Simulation summary

## hexagonal SiC (4H, P6₃mc) containing 7.6×10²⁰ B atoms/cm³ in place of 1.56% of the Si atoms, periodic array of neutral dopants, site beside 4 C (hexagonal), at the undoped r2SCAN lattice, site symmetry 3m, no spin-orbit coupling
HSE06 on r2SCAN geometries results
remark: not checked against measurements; another form is close in energy, and other methods may prefer it
Fermi level penetration into the valence band (rigid bands of the pure host, same hole density): 0.139 eV
rigid-band density of states at the Fermi level of the undoped host at the same hole concentration: 8.2e+21 per eV per cm³

## crystalline silicon (Fd-3m) with 2.3×10²⁰ cm⁻³ of indium impurities occupying 0.463% of the lattice sites, periodic array of neutral dopants, at the undoped r2SCAN lattice, no spin-orbit coupling
LAK on r2SCAN geometries results
remark: not checked against measurements
E_VBM − E_F of the pure host at equal hole concentration with a homogeneous compensating background charge: 0.117 eV

## InP (F-43m) with Si replacing 3.7% of the P atoms (7.3×10²⁰ cm⁻³), periodic array of neutral dopants, at the undoped r2SCAN+rVV10 lattice, no spin-orbit coupling
DFT (r2SCAN) results
remark: not checked against measurements
E_VBM − E_F of the pure host at equal hole concentration with a homogeneous compensating background charge: 0.195 eV

## 2H-MoSe₂:P (P63/mmc, [P] = 5.0×10²⁰ cm⁻³, 1.56% of Se sites), bulk layered crystal, periodic array of neutral dopants, at the undoped r2SCAN+rVV10 lattice, no spin-orbit coupling
LAK on r2SCAN+rVV10 geometries results
remark: not checked against measurements
Fermi level penetration into the valence band (rigid bands of the pure host, same hole density): 0.244 eV
rigid-band density of states at the Fermi level of the undoped host at the same hole concentration: 3.2e+21 per eV per cm³

## InP (F-43m) with a substitutional beryllium concentration of 1.2×10²¹ cm⁻³ (6.25% of the indium sublattice), periodic array of neutral dopants, at the undoped r2SCAN+rVV10 lattice, no spin-orbit coupling
LAK on r2SCAN geometries results
remark: not checked against measurements
E_VBM − E_F of the pure host at equal hole concentration with a homogeneous compensating background charge: 0.256 eV

## 2H-WS2 (P63/mmc) with V on 12.5% of the W sites (2.3×10²¹ cm⁻³), bulk layered crystal, periodic array of neutral dopants, at the undoped r2SCAN+rVV10 lattice, no spin-orbit coupling
TASK on r2SCAN+rVV10 geometries results
remark: not checked against measurements
Fermi level penetration into the valence band (rigid bands of the pure host, same hole density): 0.754 eV
rigid-band density of states at the Fermi level of the undoped host at the same hole concentration: 9.5e+21 per eV per cm³

## 2H-MoS2 (P63/mmc) with Ta on 12.5% of the Mo sites (2.3×10²¹ cm⁻³), bulk layered crystal, periodic array of neutral dopants, at the undoped r2SCAN+rVV10 lattice, no spin-orbit coupling
r2SCAN on r2SCAN+rVV10 geometries results
remark: not checked against measurements
Fermi level penetration into the valence band (rigid bands of the pure host, same hole density): 0.709 eV
rigid-band density of states at the Fermi level of the undoped host at the same hole concentration: 8.5e+21 per eV per cm³

## 2H-MoSe₂:Ta (P63/mmc, [Ta] = 3.2×10²⁰ cm⁻³, 2% of Mo sites), bulk layered crystal, periodic array of neutral dopants, at the undoped r2SCAN+rVV10 lattice, no spin-orbit coupling
r2SCAN on r2SCAN+rVV10 geometries results
remark: not checked against measurements
hole Fermi energy measured down from the top of the valence band: 0.160 eV
ε_c − ε_F: 1.137 eV

## 2H-WS₂:As (P63/mmc, [As] = 7.7×10²⁰ cm⁻³, 2.08% of S sites), bulk layered crystal, periodic array of neutral dopants, at the undoped r2SCAN+rVV10 lattice, no spin-orbit coupling
r2SCAN on r2SCAN+rVV10 geometries results
remark: not checked against measurements
hole Fermi energy measured down from the top of the valence band: 0.403 eV
ε_c − ε_F: 1.495 eV

## SiGe (F-43m) with Tl replacing 3.12% of the Ge atoms (7.3×10²⁰ cm⁻³), ordered alloy, periodic array of neutral dopants, at the undoped r2SCAN lattice, no spin-orbit coupling
LAK on r2SCAN geometries results
remark: not checked against measurements
Fermi level penetration into the valence band (rigid bands of the pure host, same hole density): 0.289 eV
rigid-band density of states at the Fermi level of the undoped host at the same hole concentration: 4.1e+21 per eV per cm³

## Si3Ge (P-4m2) with B on 6.25% of the Ge sites (7.5×10²⁰ cm⁻³), ordered alloy, periodic array of neutral dopants, at the undoped r2SCAN lattice, no spin-orbit coupling
DFT (r2SCAN) results
remark: not checked against measurements
Fermi level penetration into the valence band (rigid bands of the pure host, same hole density): 0.285 eV
rigid-band density of states at the Fermi level of the undoped host at the same hole concentration: 4.4e+21 per eV per cm³

## InP (F-43m) with a substitutional cadmium concentration of 1.2×10²¹ cm⁻³ (6.25% of the indium sublattice), periodic array of neutral dopants, at the undoped r2SCAN+rVV10 lattice, no spin-orbit coupling
DFT (r2SCAN) results
remark: not checked against measurements
Fermi level penetration into the valence band (rigid bands of the pure host, same hole density): 0.273 eV
rigid-band density of states at the Fermi level of the undoped host at the same hole concentration: 7.1e+21 per eV per cm³

## Zn-doped GaN (P63mc, 2.08% of Ga sites substituted, 9.2×10²⁰ cm⁻³), periodic array of neutral dopants, at the undoped r2SCAN lattice, no spin-orbit coupling
DFT (r2SCAN) results
remark: not checked against measurements
Fermi level penetration into the valence band (rigid bands of the pure host, same hole density): 0.133 eV
rigid-band density of states at the Fermi level of the undoped host at the same hole concentration: 1.1e+22 per eV per cm³

## 2H-WS₂:As (P63/mmc, [As] = 5.7×10²⁰ cm⁻³, 1.56% of S sites), bulk layered crystal, periodic array of neutral dopants, at the undoped r2SCAN+rVV10 lattice, no spin-orbit coupling
HSE06 on r2SCAN+rVV10 geometries results
remark: not checked against measurements
hole Fermi energy measured down from the top of the valence band: 0.364 eV
ε_c − ε_F: 1.841 eV

## silicon (space group Fd-3m) with a substitutional gallium concentration of 1.5×10²¹ atoms/cm³ (3.12 at.%), periodic array of neutral dopants, at the undoped r2SCAN lattice, no spin-orbit coupling
TASK on r2SCAN geometries results
remark: not checked against measurements
E_VBM − E_F of the pure host at equal hole concentration with a homogeneous compensating background charge: 0.444 eV

## crystalline germanium (Fd-3m) with 3.4×10²⁰ cm⁻³ of gallium impurities occupying 0.781% of the lattice sites, periodic array of neutral dopants, at the undoped r2SCAN lattice, no spin-orbit coupling, conduction band edge taken at L
DFT (r2SCAN) results
remark: not checked against measurements
Fermi level penetration into the valence band (rigid bands of the pure host, same hole density): 0.214 eV
rigid-band density of states at the Fermi level of the undoped host at the same hole concentration: 2.6e+21 per eV per cm³